At the RPBE level, Re at the (10-11)[1-210] symmetric tilt grain boundary in hcp Ru (one solute atom per 0.66 nm²) (remark: the same calculation in r2SCAN missed its lab check) shows a min E_seg vs. substitutional solute in bulk Ru (E_seg < 0: segregation favored) of -0.06 eV.